DFT results

According to r2SCAN+D3(BJ)-ATM, $\mathrm{Si_{As}}$ (site 1 of 4) in monoclinic ordered GaP$_{0.2}$As$_{0.8}$ (Cm) (1 in 20) (remark: doubtful) has a substitutional energy of 1.57 eV.
According to r2SCAN, the chalcopyrite AgAlS$_2$ (1 1 0) surface (I-42d) (9.9 Å film) (remark: doubtful: it includes the strain energy of another functional's geometry) has a surface energy γ of 0.56 J m⁻².
At the PBE level, the B1 HfC (1 1 0) surface (6.6 Å film) shows a WF of 3.30 eV. Measurements on HfC (Fm-3m) find a work function of 3.4 eV.
At the rev-vdW-DF2 level, monoclinic InGa$_2$Se$_3$ (Cm) shows an enthalpy of formation of -0.52 eV per atom.
According to PBEsol, orthorhombic CoFe (Cmmm) has a density of states N(E) averaged over approximately E$_F$ ± 0.2 eV of 0.934 states/eV per atom, an average electron speed at the Fermi level of 3.510 10⁵ m/s, a spin polarisation in the vicinity of the Fermi level of -64.15 % and a largest atomic spin magnetic moment of 2.528 Bohr magnetons. As measured, CoFe (Pm-3m) has an ordered moment of 2.9 μB (for Fe).
According to LDA (VWN)+U, a two-dimensional structure of rhombohedral NiClI (R3m) (2 layers) has a largest atomic spin magnetic moment of 1.606 Bohr magnetons.
According to PBE, the hcp Ni (11-20) surface (P6$_3$/mmc) (3.7 Å film) has a spin polarisation in the vicinity of the Fermi level of -79.18 % and a largest atomic spin magnetic moment of 0.804 Bohr magnetons.
At the PBEsol level, the trigonal Co$_2$AlSi$_2$ (11-20) surface (P-3m1) (5.8 Å film) shows a WF of 4.95 eV.
At the WC level, the (11-20) surface of AlBNP (P3m1) (9.5 Å film) (remark: doubtful: it includes the strain energy of another functional's geometry) shows a surface energy γ of 1.39 J m⁻².
At the SevenNet-0 (machine-learned potential) level, Na substituting for K in K2SnCl6 (P21/c) (1 in 8) shows a substitutional energy of 0.62 eV.
According to r2SCAN, $\mathrm{Nb_{Ta}}$ in a sheet of TaWS$_4$ (1 in 6) has a WF of 6.00 eV.
At the r2SCAN+D3(BJ) level, $\mathrm{Sn_{Bi}}$ in orthorhombic BiSbSe$_3$ (Pnma) (12.5% Sn) shows a cell parameter a of 11.95 Å, a b of 4.048 Å, a lattice parameter c of 11.49 Å, a mean dopant–neighbour distance over the 7 closest atoms of 3.045 Å and a volume change per atom of -0.346 %.
According to PBE, trigonal InGaAlN$_3$ (P3m1) (under -1.5% of biaxial strain in the (0001) plane (on the ordered crystal's own axes)) has a cell parameter a of 3.242 Å and a lattice parameter c of 8.216 Å.
According to PBE, the orthorhombic Ti$_2$IrNiGe$_2$ (1 0 0) surface (Pmn2$_1$) (5.8 Å film) has a surface energy γ of 1.97 J m⁻².
According to PBEsol, the (100) surface of SnSb (I-4m2) (5.9 Å film) has an avg. NN distance r$_{NN}$ of 3.057 Å, a geometric slab thickness excluding atomic radii of 3.358 Å and a shortest interatomic distance of 3.057 Å.
According to PBEsol, the (110) surface of monoclinic NaOH (P21/m) (9.4 Å film) has a CBM depth below vacuum of 1.37 eV.
At the PBE level, rhombohedral In$_2$NAs (R3m) shows a cell parameter a of 3.927 Å and a lattice parameter c of 20.02 Å.
According to PBEsol, a slab model of the (110) surface of Li$_2$AgCd (about 9 Å thick, with Cu for the outermost Ag) has an avg. NN distance r$_{NN}$ of 2.631 Å, a thickness between the outermost atoms of 6.694 Å and a substituent–host nearest-neighbor distance in the film of 2.519 Å.
According to PBEsol, the orthorhombic ordered K$_{0.6}$Na$_{0.4}$Cl (1 0 0) surface (Immm) (6.2 Å film) has an avg. NN distance r$_{NN}$ of 2.864 Å, a geometric slab thickness excluding atomic radii of 4.393 Å and a shortest interatomic distance of 2.651 Å.
According to PBEsol, the orthorhombic ZrPtSi$_2$ (0 1 0) surface (Pmc2$_1$) (13.9 Å film) has a WF of 3.07 eV.
According to PBEsol, AlGaPAs (Pmc21) has a cell parameter a of 3.923 Å, a b of 6.790 Å, a lattice parameter c of 6.458 Å, a calculated density of 3.912 g cm⁻³, an avg. NN distance r$_{NN}$ of 2.386 Å and a shortest interatomic distance of 2.366 Å.
At the SevenNet-0 (machine-learned potential) level, tetragonal ScTaO$_4$ (I-4m2) shows a mean atomic volume of 13.5 Å^3/atom.
At the LDA level, the orthorhombic PdNiSi$_2$ (0 1 0) surface (Pmn2$_1$) (16.1 Å film) shows a WF of 5.02 eV.
At the LDA level, neutral $\mathrm{v_{N}}$ (site 3 of 4) in monoclinic ordered Ga$_{0.75}$Al$_{0.25}$N (Pm) (32-atom cell, from the pure elements) (remark: doubtful: it includes the strain energy of another functional's geometry) shows a defect formation enthalpy ΔH$_f$ of 4.65 eV.
At the HSE06@PBE level, a slab model of the (110) surface of SiS$_2$ (about 10 Å thick, with Se for the outermost S) shows a computed lowest direct bandgap of 3.202 eV.
According to rev-vdW-DF2, a neutral Te vacancy (site 1 of 3) in WMoSeTe3 (P3m1) (24-atom cell) has an average displacement of first-nearest-neighbor atoms away from the defect site of -0.092 Å and a greatest distance moved by any host atom of 0.120 Å.
According to PBEsol+D3(BJ), monoclinic ordered HfS$_{1.5}$Se$_{0.5}$ (Cm) has a mean atomic volume of 20.9 Å^3/atom.
At the PBEsol+D3(BJ) level, the orthorhombic ordered Hg$_{0.5}$Zn$_{0.5}$F$_2$ (1 0 0) surface (Cmmm) (7.0 Å film) shows a CBM depth below vacuum of 6.04 eV.
According to AM05, cubic B$_4$SbAs$_3$ (P-43m) has a mean atomic volume of 14.7 Å^3/atom.
According to PBE, Cs4GaB3Se12 (P1) has an enthalpy of formation of -0.64 eV per atom.
According to MACE-MPA-0+D3(BJ) (machine-learned potential), monoclinic Sc$_5$InN$_6$ (C2/m) has a bulk elastic modulus of 206 GPa.
According to r2SCAN, monoclinic Ge$_2$Sb$_2$Te$_5$ (Cm) (remark: doubtful: the k-mesh, or the interpolation on it, may be too coarse) has a cell parameter a of 13.63 Å, a b of 5.974 Å, a lattice parameter c of 9.667 Å, a calculated density of 5.894 g cm⁻³, an avg. NN distance r$_{NN}$ of 2.823 Å and an average distance from Sb to its 6 nearest neighbors of 3.104 Å. Experimentally, Ge2Sb2Te5 (phase not stated) has a density of 6.15 g/cm³ (approximate).